{"compound": "ordered AgSn0.5Ge0.5Te2", "space_group": "Fmm2, No. 42", "method": "r²SCAN", "density of electronic states g(E) within roughly 0.4 eV on either side of the Fermi level [states/eV per atom]": 0.150}
{"compound": "Nb4ZnSi", "space_group": "P4/mcc, No. 124", "system": "germanium on the silicon site, 1 out of 4", "method": "HSE06", "density of electronic states g(E) within roughly 0.4 eV on either side of the Fermi level [states/eV per atom]": 0.530}
{"compound": "Hf2Mn3Fe", "space_group": "R-3m, No. 166", "system": "nickel on the manganese site, 1 out of 12", "method": "r²SCAN", "remark": "doubtful", "density of electronic states g(E) within roughly 0.4 eV on either side of the Fermi level [states/eV per atom]": 0.744, "spin polarization around the Fermi energy [%]": -4.51, "total spin magnetic moment of the cell [μ_B]": 25.81, "maximum atom-resolved spin moment [μ_B]": 2.916}
{"compound": "Ca2PdAl3", "space_group": "R-3m", "method": "BEEF-vdW", "density of electronic states g(E) within roughly 0.4 eV on either side of the Fermi level [states/eV per atom]": 0.486}